Computed values

scalar-relativistic r2SCAN predicts that an isolated pair of neutral O and Se atoms (lowest electronic state found, spin-unrestricted) has an excess of α over β electrons at an interatomic distance of 0.45 Å of 2, an excess of α over β electrons at an interatomic distance of 0.5 Å of 0.00, an excess of α over β electrons at an interatomic distance of 0.6 Å of 0.00, an excess of α over β electrons at an interatomic distance of 0.7 Å of 2, an excess of α over β electrons at an interatomic distance of 0.8 Å of 2 and an excess of α over β electrons at an interatomic distance of 0.9 Å of 2. ωB97M-V//r2SCAN+rVV10 predicts that the reaction O-H* + RuCpEt(CO)2 → O-RuEt(CO)2* + CpH (RuCpEt(CO)2 = dicarbonyl(cyclopentadienyl)(ethyl)ruthenium) on a-SiO2 with a surface OH coverage of 4.1 per nm² (surface cell area 1.45 nm²) (remark: not checked against measurements; one patch of a glass that a learned potential made; the reference surface relaxed to a lower form; the slab has a lower form) has an E(adsorbed products) − E(separated reactants) of 0.18 eV, an overall energy change of reaction from isolated reactants to isolated products of 1.22 eV, a ΔE_rxn (separated reactants → separated products, surface annealed) of 0.96 eV and a by-product desorption energy of 1.05 eV. r2SCAN meta-GGA predicts that an In atom (bonded to 6 O; 3.93 Å from the defect) at an O vacancy (charge +2; the missing O was bonded to 3 In and 1 Zn; nearest metals In at 2.4 Å, In at 2.4 Å, In at 2.5 Å, Zn at 2.5 Å and Zn at 3.2 Å) in amorphous mixed oxide of indium, gallium and zinc in the atomic proportions 4:1:1 (remark: not checked against measurements; a learned potential made the glass; without the cell's charged background, about 0.2 eV higher per unit of positive charge; with the core hole its sign may differ) has a ΔEB(In 1s, initial state) with respect to the pristine-film In average of -0.06 eV and an initial-state In 1s core-level shift (CLS) from the same atom's binding energy in the pristine structure of 0.09 eV. r2SCAN-D4//PBE0-D3(BJ) gives the gas-phase reaction Sn(NEt2)2 → Sn(NEt2) + NEt2 (remark: not checked against measurements) a bond strength as the dissociation enthalpy at T = 298 K of 221.8 kJ/mol. r2SCAN meta-GGA predicts that wurtzite GaN with Zn on 16.7% of the cation sites and Zr on 16.7% of the cation sites ((0001) film at 0% biaxial strain, one quasi-random Ga32Zn8Zr8N48 cell) (remark: not checked against measurements) has a lattice parameter a of 3.274 Å and a lattice parameter c of 5.228 Å. r2SCAN meta-GGA gives Y on Zr's site next to interstitial H in monoclinic ZrO2 (space group P21/c) (charge 0, C1 symmetry, local vibrational mode: the highest of 2, mainly a stretch of O-H) a change in harmonic wavenumber upon deuteration at the defect's H site of -968.5 1/cm, a H/D wavenumber ratio in the harmonic approximation on deuteration of the defect of 1.376 and a change in harmonic vibrational frequency on ¹⁸O labelling of one ¹⁶O lying 0.97 Å from the H of the defect of -11.0 1/cm. ωB97M-V//PBE0-D3(BJ) predicts that the gas-phase reaction SiMe3Cl + H2O → SiMe3(OH) + HCl has a ΔH_298K for the reaction of 11.2 kJ/mol, a ΔG_rxn at 298 K and 1 bar of 9 kJ/mol, a ΔG_rxn at 500 K and 1 bar of 8 kJ/mol and a ΔG_rxn at 700 K and 1 bar of 6 kJ/mol. DFT-LDA gives monoclinic (P21/c) ZrO2 where Gd and Si occupy 12.5% and 6.25% of the cation sites and compensating vacancies occupy 3.12% of the O sites (cell and ions relaxed to zero stress, single Zr26Gd4Si2O62 SQS cell) (remark: not checked against measurements; the polar phase is strongly distorted) an energy relative to the polar o-phase (Pca2_1) of 10.5 meV per formula unit. r2SCAN ΔSCF predicts that an O atom (neighbours In at 2.08 Å (which has 5 O), In at 2.11 Å (4 O), In at 2.15 Å (5 O); 2.4 Å from the defect) at an O vacancy (charge 0; the missing O was bonded to 4 In; nearest metals In at 1.7 Å, In at 2.1 Å, In at 2.2 Å, In at 2.4 Å and Ga at 3.4 Å) in amorphous mixed oxide of indium, gallium and zinc in the atomic proportions 3:1:2 (remark: not checked against measurements; a learned potential made the glass; includes a lasting rearrangement of the glass) has a ΔBE(O 1s) relative to the O mean in the defect-free film of -0.52 eV. DD-PBE0 on HSE06 geometries gives the Fe(In) defect in cubic indium oxide (charge 0, spin 5/2, on the In site with 6 O at a mean 2.19 Å, about C2 symmetry, nucleus: In with 6 O at 2.17 to 2.21 Å, 3.8 Å from the atom with the most spin, mean of 2 alike) an indium-115 quadrupole coupling constant eQV_zz/h of 149 MHz and a net unpaired spin inside the atomic Voronoi polyhedron of 0.002 electrons. optB88-vdW//rev-vdW-DF2 gives dissociation of adsorbed CH3N(CH2)CH3 into CH3N(CH)CH3* and H* on Al-terminated Al3Ti(110) (remark: the same calculation in rev-vdW-DF2 missed its lab check) a reaction barrier measured from the adsorbed reactant of 1.04 eV. optB88-vdW//rev-vdW-DF2 gives SiH3OC(CH3)(CHC(CH3)(O))* → SiH2OC(CH3)(CHC(CH3)(O))* + H* on the Ru/Si-terminated (110) surface of CsCl-type RuSi (remark: not checked against measurements; a lower, chelated state may have been missed) a surface reaction energy ΔE, each adsorbate in its own cell of -0.11 eV. PBEsol on r2SCAN geometries predicts that shear displacement of 1/3[-12-10] across the (10-10) slip plane in hexagonal yttrium (space group P63/mmc) (remark: not checked against measurements) has an unstable SFE with out-of-plane relaxation only of 181 mJ/m². r2SCAN+rVV10 predicts that monolayer SnS in the SnS-type structure (initially polar structure relaxed at -2% zigzag strain and fixed armchair cell length) (remark: not checked against measurements) has a theoretical band gap of 1.75 eV. r2SCAN + Boltzmann transport with a constant mean free path gives orthorhombic Co2MoB4 (space group Immm) (r2SCAN-relaxed structure, a < b < c) (remark: not checked against measurements) an orbital contribution to the transverse MR ratio (3-axis avg., B·λ = 100 T·nm) of 0.81 %, an orbital contribution to the transverse MR ratio (3-axis avg., B·λ = 1000 T·nm) of 25 %, an orbital contribution to the longitudinal magnetoresistance at Bλ = 100 T nm, averaged over x, y and z of 0.33 % and an orbital contribution to the longitudinal magnetoresistance at Bλ = 1000 T nm, averaged over x, y and z of 11 %. r2SCAN meta-GGA predicts that a Ga atom (neighbours O at 1.88, 1.90, 1.92, 2.06 and 2.19 Å; nearest metal In at 2.95 Å; 3.43 Å from the defect) at an O vacancy (charge +2; the missing O was bonded to 2 In and 2 Ga; nearest metals Ga at 2.0 Å, Ga at 2.3 Å, In at 2.5 Å, In at 2.5 Å and Ga at 3.0 Å) in amorphous InGaZnO4 quenched at 3 K/ps (remark: not checked against measurements; a learned potential made the glass; without the cell's charged background, about 0.2 eV higher per unit of positive charge; with the core hole its sign may differ) has a ΔEB(Ga 1s, initial state) with respect to the pristine-film Ga average of 0.77 eV and an initial-state Ga 1s core-level shift (CLS) from the same atom's binding energy in the pristine structure of 0.49 eV.